Computed values

* La₂RuAgN (P4/mmm): DFT (r2SCAN) elastic modulus c11 158 GPa, elastic modulus c12 47.6 GPa, elastic modulus c13 60.7 GPa, elastic modulus c33 319 GPa, elastic modulus c44 27.3 GPa, elastic modulus c66 27.9 GPa
* La₂CuInSe₅ (Cmc2₁): DFT (r2SCAN) elastic modulus c11 122 GPa, elastic modulus c12 52.4 GPa, elastic modulus c13 44.7 GPa, elastic modulus c22 126 GPa, elastic modulus c23 47.4 GPa, elastic modulus c33 101 GPa
* LaPd4As3 (P4/mmm): DFT (r2SCAN) elastic modulus c11 174 GPa, elastic modulus c12 77.3 GPa, elastic modulus c13 108 GPa, elastic modulus c33 152 GPa, elastic modulus c44 33.7 GPa, elastic modulus c66 27.9 GPa
* Bi₂MnScO₆ (C2/c): r2SCAN+U elastic modulus c44 51.9 GPa, elastic modulus c55 66.2 GPa, elastic modulus c66 59.0 GPa, elastic modulus c15 7.4 GPa, elastic modulus c25 -4.8 GPa, elastic modulus c35 -19.8 GPa
* GdAl3(BO3)4 (R32): DFT (r2SCAN) elastic modulus c11 411 GPa, elastic modulus c12 212 GPa, elastic modulus c13 101 GPa, elastic modulus c33 268 GPa, elastic modulus c44 75.0 GPa, elastic modulus c14 24.3 GPa
* Sr₂ZnSi (Amm2): DFT (r2SCAN) elastic modulus c44 23.8 GPa, elastic modulus c55 22.3 GPa, elastic modulus c66 29.1 GPa
* SnN₂F₂ (Cm): r2SCAN+rVV10 elastic modulus c11 20.3 GPa, elastic modulus c12 13.9 GPa, elastic modulus c13 5.6 GPa, elastic modulus c22 32.7 GPa, elastic modulus c23 9.5 GPa, elastic modulus c33 10.9 GPa
* Y₄SiSe₂S (P2/m): DFT (r2SCAN) elastic modulus c44 67.3 GPa, elastic modulus c55 67.1 GPa, elastic modulus c66 53.8 GPa, elastic modulus c15 -21.9 GPa, elastic modulus c25 20.9 GPa, elastic modulus c35 0.5 GPa
* orthorhombic Tl2201 (Cmce): DFT (r2SCAN) elastic modulus c44 40.5 GPa, elastic modulus c55 42.5 GPa, elastic modulus c66 39.2 GPa
* Ta₃Mn₄Ga (P4/mmm): DFT (r2SCAN) elastic modulus c11 325 GPa, elastic modulus c12 123 GPa, elastic modulus c13 120 GPa, elastic modulus c33 229 GPa, elastic modulus c44 103 GPa, elastic modulus c66 96.4 GPa
* Ca₂CuTaO₆ (P2₁/m): DFT (r2SCAN) elastic modulus c46 4.9 GPa
* Sr₃Pd₂Sb₄ (C2/m): r2SCAN+rVV10 elastic modulus c44 24.8 GPa, elastic modulus c55 36.4 GPa, elastic modulus c66 21.4 GPa, elastic modulus c15 -15.2 GPa, elastic modulus c25 -19.0 GPa, elastic modulus c35 -17.2 GPa